Q: What does RPBE ΔSCF on r2SCAN+rVV10 geometries give for a surface Ru atom (bonded to 2 H and 9 Ru, and to Br of the adsorbate; level with the adsorbate-free surface's top heavy atom; one of 3 alike) beside reacted Br2 (split into 2 × Br (on Ru)) on Ru(0001) with one fcc-bound H atom per top-layer Ru atom (coverage 0.99 per nm²) (remark: other products may be lower)?
A: The core-level Ru 3d5/2 binding energy (from the Fermi level, calibrated to one measured line) is 279.86 eV and the core-level Ru 3d5/2 binding-energy shift (relative to the substrate's own line) is -0.13 eV.

Q: What does r2SCAN ΔSCF on r2SCAN+rVV10 geometries give for a surface Ru atom (bonded to H, 6 Al and 4 Ru, and to Si of the adsorbate; 0.1 Å above the adsorbate-free surface's top heavy atom; one of 2 alike) beside reacted SiH2Cl2 (split into ClSi (on Ru), 2 × H (on Ru) and Cl (on Al and Ru)) on pristine RuAl (110) facet (coverage 1.00 per nm²) (remark: its lab check passed, but had no case like this; its calibration, in a metal, may not carry over; other products may be lower)?
A: The core-level Ru 3d5/2 binding energy (from the Fermi level, calibrated to one measured line) is 279.02 eV.